Calculated properties

Holes in Ba₂ZnBi₂ (space group Ibam) was studied in r²SCAN + SOC (remark: The undoped crystal's own electrons and holes change the coefficient by 10 μV/K or more up to 10²⁰ per cm³ at 300 K, up to 10²⁰ at 600 K and up to 10²⁰ at 900 K, and the second set's often at heavier doping and lower temperature too. Those values hang on the overlap, and on giving electrons and holes the same relaxation time. r2SCAN can close a real gap. HSE06 gives these bands no gap), where its Seebeck coefficient at 300 K (doping 1e+18 per cm³) equals 13 μV/K, its Seebeck coefficient at 300 K (doping 1e+19 per cm³) equals 17 μV/K, its Seebeck coefficient at 300 K (doping 1e+20 per cm³) equals 46 μV/K and its Seebeck coefficient at 300 K (doping 1e+21 per cm³) equals 20 μV/K.